- dissociative attachment of a free electron to SCl3 (gas phase, products SCl2⁻ and Cl): CCSD(T)//ωB97X-D3(BJ) (remark: not checked against measurements) thermochemical threshold energy at 0 K -1.40 eV
- gas-phase ion-pair formation e⁻ + OSiMe3 → Si(O)Me2⁺ + CH3⁻ + e⁻, parent molecule: trimethylsiloxyl radical: CCSD(T)//ωB97X-D3(BJ) (remark: not checked against measurements) thermochemical threshold energy at 0 K 10.52 eV
- dissociative ionization of gaseous Sn(SH)4 by electron impact to give Sn(SH)3 + SH⁺ + 2 e⁻: r2SCAN-D4//ωB97X-D3(BJ) (remark: not checked against measurements) thermochemical threshold energy at 0 K 13.09 eV
- gas-phase dissociative ionization e⁻ + MgH(OEt) → MgH⁺ + OEt + 2 e⁻: CCSD(T)//ωB97X-D3(BJ) (remark: not checked against measurements; a structure keeps a stray imaginary mode) thermochemical threshold energy at 0 K 11.19 eV
- gas-phase DEA reaction TaH2F3 + e⁻ → TaH2F2 + F⁻: ωB97M-V//ωB97X-D3(BJ) (remark: not checked against measurements) thermochemical threshold energy at 0 K 2.38 eV
- the gas-phase dissociative electron attachment e⁻ + HfCp(NH2)2 → Hf(NH2)2⁻ + Cp: ωB97M-V//ωB97X-D3(BJ) (remark: not checked against measurements) thermochemical threshold energy at 0 K 4.19 eV
- the gas-phase dissociative electron attachment e⁻ + RuH(CO) → Ru(CO)⁻ + H: CCSD(T)//ωB97X-D3(BJ) (remark: not checked against measurements; spin-contaminated) thermochemical threshold energy at 0 K 1.54 eV
- the gas-phase dissociative electron attachment e⁻ + BH2Me → BHMe⁻ + H: ωB97M-V//ωB97X-D3(BJ) (remark: not checked against measurements) thermochemical threshold energy at 0 K 4.42 eV
- gas-phase ion-pair formation e⁻ + Ru(EtCp)Et(CO) → RuEt(CO)⁺ (rearranged) + EtCp⁻ + e⁻: r2SCAN-D4//ωB97X-D3(BJ) (remark: not checked against measurements; a ground state's spin is unsure) thermochemical threshold energy at 0 K 9.33 eV
- gas-phase dissociative ionization e⁻ + Si(NMe2)2(OEt) → Si(NMe2)2⁺ + OEt + 2 e⁻: r2SCAN-D4//ωB97X-D3(BJ) (remark: not checked against measurements; a structure keeps a stray imaginary mode) thermochemical threshold energy at 0 K 10.16 eV
- the gas-phase dissociative ionization e⁻ + GeF2(OH) → GeF(OH)⁺ + F + 2 e⁻: CCSD(T)//ωB97X-D3(BJ) (remark: not checked against measurements) thermochemical threshold energy at 0 K 13.59 eV
- the gas-phase ion-pair formation e⁻ + AlCl2(OCH2CF3) → AlCl(OCH2CF3)⁺ (rearranged) + Cl⁻ + e⁻: B2GP-PLYP-D3(BJ)//ωB97X-D3(BJ) (remark: not checked against measurements) thermochemical threshold energy at 0 K 8.12 eV
- the gas-phase dissociative ionization e⁻ + HfCp(OMe) → HfCp⁺ + OCH3 + 2 e⁻: B2GP-PLYP-D3(BJ)//ωB97X-D3(BJ) (remark: not checked against measurements; a ground state's spin is unsure) thermochemical threshold energy at 0 K 11.32 eV
- I⁻ formation from gaseous AlBr2I by electron-induced ion-pair dissociation, leaving AlBr2⁺: B2GP-PLYP-D3(BJ)//ωB97X-D3(BJ) (remark: not checked against measurements) thermochemical threshold energy at 0 K 7.99 eV
- Br⁻ formation from gaseous GaFBr2 by electron-induced ion-pair dissociation, leaving GaFBr⁺: PBE0-D3(BJ)//ωB97X-D3(BJ) (remark: not checked against measurements) thermochemical threshold energy at 0 K 8.68 eV
- dissociative attachment of a free electron to SnBrI (gas phase, products SnI⁻ and Br): B2GP-PLYP-D3(BJ)//ωB97X-D3(BJ) (remark: not checked against measurements) thermochemical threshold energy at 0 K 1.86 eV